r2SCAN+rVV10 run on zero-bias MIM junction of FE Hf0.5Zr0.5O2(111) (Pca2_1) with Ru(0001) on both sides, 6 cation planes thick, ordered alloy, hcp Ru strained to fit the film, abrupt single-domain model, polarization counted from cubic fluorite, with Nb in place of all the outermost cations and 1/2 O added for each outermost cation at its top interface, at the top electrode (remark: this method missed its lab check; includes any change in the interface's bonding) finished: change in the electron barrier on polarization switching (pointing away from the electrode minus toward it) = -0.41 eV, change in the electron barrier on polarization switching (pointing away from the electrode minus toward it, scaled to a thick film) = -0.35 eV, effective screening length = -0.049 Å
rev-vdW-DF2//r2SCAN+rVV10 run on TiN (100), bare, reaction [C5H7O2]* + TiCl4 → Cl* + [C5H7O2]TiCl3* at a full inhibitor layer of acetylacetone (enol) (bound by Hacac → C5H7O2* + ½ H2; 3.4 per nm²), 1.78 nm² cell (remark: not checked against measurements; in the adsorbed product the ligand only bridges to the surface; other bonds change too) finished: reaction energy (from the separated reactants to the adsorbed products) = -0.13 eV
HSE06 ΔSCF on r2SCAN+rVV10 geometries run on low-cristobalite SiO2 (101) facet terminated by single silanols at 4.9/nm², C atom (in CF2; bonded to 2 F, and to O and Si of the surface) of reacted CF2 (turned into CHF2O (with OH from the slab, on Si)), coverage 0.61 per nm² (remark: its lab check passed, but had no case like this; other products may be lower) finished: core-level C 1s binding energy (from the vacuum level of the adsorbate-free surface, calibrated to one measured line) = 296.23 eV
RPBE-D3//r2SCAN+rVV10 run on AlMe2Cl adsorbed on amorphous Al2O3 with 7.2 OH per nm², coverage 0.90 per nm², intact (remark: not checked against measurements; one small patch, and a learned potential made the glass; the surface is metastable, as it has a lower form; a bond of the surface opens) finished: adsorption energy (against half a free [AlMe2Cl]2 molecule) = -1.30 eV
r2SCAN+rVV10 run on Zn-Si co-doped wurtzite Al0.75Sc0.25N with 4.17% Zn and 4.17% Si on the cation sites, stress-free, one quasi-random Al32Sc12Si2Zn2N48 cell, single domain (remark: not checked against measurements) finished: elastic constant C11 = 328 GPa, elastic constant C12 = 148 GPa, elastic constant C13 = 129 GPa, elastic constant C33 = 250 GPa, elastic constant C44 = 102 GPa
HSE06 on r2SCAN+rVV10 geometries run on tetragonal (P42/nmc) ZrO2 with Y on 12.5% of the cation sites and Ta on 12.5% of the cation sites, stress-free, one quasi-random Zr24Y4Ta4O64 cell (remark: the same calculation in r2SCAN+rVV10 missed its lab check) finished: energy relative to the polar Pca21 phase = -7.0 meV per formula unit
CCSD(T)//ωB97X-D3(BJ) run on Cl⁻ + Rh(OH)⁺ ion-pair channel of gas-phase RhCl(OH) under electron impact (remark: not checked against measurements; a ground state's spin is unsure) finished: thermochemical threshold energy at 0 K = 8.37 eV
RPBE run on one Ru adatom on the Cu(100) surface biaxially compressed by 3% (remark: the same calculation in r2SCAN+rVV10 missed its lab check on metal adatoms) finished: adsorption energy from the free atom (negative if bound) = -3.165 eV
DFT (LDA) run on polar orthorhombic (Pca21) Hf0.5Zr0.5O2 with Mg on 3.12% of the cation sites and compensating vacancies on 1.56% of the O sites, clamped to the polar phase's (111) plane at +3% biaxial strain, in its own lowest orientation, one quasi-random Zr16Hf15MgO63 cell (remark: not checked against measurements) finished: shortest edge of the pseudocubic cell = 5.063 Å, middle edge of the pseudocubic cell = 5.065 Å, longest edge of the pseudocubic cell = 5.247 Å
non-spin-polarized r2SCAN+rVV10//rev-vdW-DF2 run on HCO(ads) → CH(ads) + O(ads) on RhAl(110) (remark: the same calculation in rev-vdW-DF2 missed its lab check; these minima needn't be the lowest) finished: forward barrier from the local minimum just before the transition state = 1.145 eV, reverse barrier from the local minimum just after the transition state = 1.051 eV
HSE06 on r2SCAN geometries run on a-InGaZnO4 (low density, 4.75 g/cc), O atom (bonded to 2 Ga and 1 Zn; 3.54 Å from the defect) at interstitial H (charge -1; as a hydroxyl; nearest metals Zn at 2.5 Å, In at 2.8 Å, Ga at 2.9 Å, In at 2.9 Å and Ga at 3.5 Å) (remark: such values missed their lab check; a learned potential made the glass; it may ionize in a larger cell; metals trap two of the electrons, and in HSE06 such forms are almost never as stable as charge +1; includes a lasting rearrangement of the glass) finished: quadrupole coupling C_Q of ¹⁷O = 6.12 MHz
PBE0-D3(BJ)//ωB97X-D3(BJ) run on HfClF3···TiCl3F product complex formed by gas-phase ligand exchange between HfF4 and TiCl4, singlet (remark: not checked against measurements) finished: enthalpy at 298 K relative to the separated reactants = -48.9 kJ/mol
HISS + transition-state theory with a kT/h prefactor run on a Si dangling bond (backed by three Si) near the interface of Si2N2O on Si(001), 1.0 Å into the Si from interface 2, total charge 0, reaction: Si-H → bare Si + H in a nearby bond (remark: one path at one site in one model; the same calculation in HSE06 missed its lab check) finished: log10 of the zero-point-corrected forward rate per second (at 125 °C) = -20.4, log10 of the zero-point-corrected forward rate per second (at 400 °C) = -6.6, log10 of the zero-point-corrected reverse rate per second (at 125 °C) = 5.4, log10 of the zero-point-corrected reverse rate per second (at 400 °C) = 8.7
DFT-HSE06 run on 3C-carborundum, B at the C position (B(C)), 3C polytype, charge +1, spin 1, about C3v symmetry, nucleus: B with 4 Si at 1.93 to 2.02 Å, part of the defect and with the most spin (remark: the ground state is unsure; in a test radical the isotropic part was over 25% off the all-electron value) finished: principal ¹¹B hyperfine value (smallest in size) = 16.5 MHz, principal ¹¹B hyperfine value (middle in size) = 16.5 MHz, principal ¹¹B hyperfine value (largest in size) = -17.4 MHz, core-polarization part of the isotropic ¹¹B hyperfine coupling = -29.6 MHz
transition-state theory on optB88-vdW//r2SCAN+rVV10 run on amorphous Ta2O5 with 4.7 OH per nm², MoCl5 adsorbed on a full inhibitor layer of bis(dimethylamino)dimethylsilane (bound by SiMe2(NMe2)2 + H* → SiC4H12N* + C2H7N; 3.1 per nm²), less one molecule per cell,, 1.27 nm² cell, gas at 10 Pa (remark: not checked against measurements; one patch of a glass that a learned potential made; the adsorbed precursor is ionized, so this holds only at about one per cell; the slab has a lower form; with estimated vibrations) finished: log10 of the equilibrium fractional coverage by the intact molecule, ignoring reactions (400 °C) = -5.4
PBE0-D3(BJ)//ωB97X-D3(BJ) run on gas-phase dissociative ionization e⁻ + Si(vinyl)2 → Si(vinyl) + C2H3⁺ + 2 e⁻ (remark: not checked against measurements) finished: thermochemical threshold energy at 0 K = 12.20 eV
r2SCAN with HSE06 band edges run on Cu2O (Pn-3m), H on O's site (remark: spin-orbit coupling matters here, and is left out; the carriers probably lie mostly on the host's atoms; this method missed its lab check) finished: transition level above valence band (+1/0) = 1.14 eV, transition level below conduction band (+1/0) = 0.90 eV, transition level above valence band (0/-1) = 1.65 eV, transition level below conduction band (0/-1) = 0.38 eV
ωB97M-V//ωB97X-D3(BJ) run on gas-phase dissociative ionization e⁻ + AlH2(iPr) → AlH2 + iPr⁺ + 2 e⁻ (remark: not checked against measurements) finished: thermochemical threshold energy at 0 K = 10.33 eV
DFT-HSE06 run on fluorine substituting for oxygen in amorphous indium zinc oxide with In:Zn = 1:2, at an O site originally bonded to Zn at 1.93 Å, Zn at 2.07 Å, Zn at 2.07 Å, Zn at 2.15 Å, Zn at 2.16 Å (remark: a learned potential made the glass; not checked against measurements; one site in one model) finished: reaction energy of filling the O vacancy (negative if favourable) (from ½F2, charge 0 when empty and +1 when filled, Fermi level at the conduction band minimum) = -4.39 eV, reaction energy of filling the O vacancy (negative if favourable) (from ½F2, charge +2 when empty and +1 when filled, Fermi level at the conduction band minimum) = -2.96 eV
B2GP-PLYP-D3(BJ)//ωB97X-D3(BJ) run on gas-phase dissociative electron attachment e⁻ + GeMe(OMe)2 → GeMe(OMe) + OCH3⁻ (remark: not checked against measurements) finished: thermochemical threshold energy at 0 K = 0.68 eV
DFT-HSE06 run on bixbyite indium sesquioxide (#206), defect pair of an interstitial H atom and an O self-interstitial (H(i)–O(i)), in its lowest form at each charge (remark: not checked against measurements) finished: lowest principal value of the elastic dipole (positive if it expands the crystal) (charge +1, Fermi level at the valence band top) = 9.6 eV, middle principal value of the elastic dipole (positive if it expands the crystal) (charge +1, Fermi level at the valence band top) = 12.3 eV, highest principal value of the elastic dipole (positive if it expands the crystal) (charge +1, Fermi level at the valence band top) = 15.5 eV
rev-vdW-DF2 run on CH3OH* → CH3O* + H* on Mo(110) precovered with 10.7 F/nm², 1.12 nm² cell (remark: this method missed its lab check on clean surfaces' barriers; the layer has a lower arrangement that the search missed; the barrier may be too high, as the path starts above the reactants' lowest state; counts from the reactant's rearranged layer; the top may be too high, as its layer is in a higher form than the reactant's) finished: reverse activation barrier from the separately adsorbed products = 1.98 eV, energy of the transition state less that on the clean surface, both relative to the gas = 0.31 eV
r2SCAN+rVV10//rev-vdW-DF2 run on the reaction cyclo[CCCH2CCHCHCHCH]* → cyclo[CCCH2CCCHCHCH]* + H* on Al/Ir-terminated IrAl(110) (remark: the same calculation in rev-vdW-DF2 missed its lab check) finished: activation barrier from the adsorbed reactant = 0.88 eV
rev-vdW-DF2 run on surface reaction Al(CH3)2Cl(ads) + TaCl5(ads) → Al(CH3)2Cl2(ads) + TaCl4(ads) on Al-terminated Al3Ta(110) (remark: this method missed its lab check; further bonds break past the saddle) finished: activation barrier from the separately adsorbed reactants = 0.49 eV